## low-density amorphous InGaZnO4 (4.75 g/cm³), O atom (neighbours Ga at 1.83 Å (which has 3 O), In at 2.06 Å (6 O), In at 2.13 Å (5 O); 2.73 Å from the defect) at an O vacancy holding two H (charge 0; as two H on metals; the missing O was bonded to 1 In, 1 Ga and 1 Zn; nearest metals Ga at 2.0 Å, Zn at 2.2 Å, In at 2.2 Å, Ga at 3.0 Å and Zn at 3.7 Å)
r2SCAN results
remark: not checked against measurements; a learned potential made the glass; with the core hole its sign may differ
O 1s BE shift (initial state only) vs. mean O BE of the defect-free film: -0.45 eV
change in the atom's initial-state O 1s binding energy on introducing the defect: -0.29 eV

## atomic F adsorbed on Cu(100), with half a layer of Cl in fourfold hollows (c(2×2)), surface concentration 0.99E14 cm-2
r²SCAN+rVV10 results
remark: not checked against measurements
adsorption energy (negative if bound): -3.18 eV
binding energy relative to ½ F2 (negative = more stable than ½ F2): -2.32 eV